Calculated properties

Q: What does optB88-vdW//rev-vdW-DF2 give for the H-transfer step from adsorbed CH2CC to the Cu(111) surface, CH2CC* → CHCC* + H* (remark: not checked against measurements)?
A: The reaction energy (each species adsorbed separately) is 0.81 eV.

Task: estimate the r2SCAN result for a Zn atom (bonded to 5 O; 3.70 Å from the defect) at interstitial H (charge -1; as H on metal; nearest metals Zn at 1.7 Å, In at 1.9 Å, Zn at 2.5 Å, In at 2.9 Å and Zn at 3.2 Å) in a-InGaZnO (In:Ga:Zn = 1:1:4) (remark: such values missed their lab check; a learned potential made the glass; usually not the lowest form at this charge).
Answer: quadrupole coupling C_Q of ⁶⁷Zn -22.6 MHz and field-gradient asymmetry η 0.85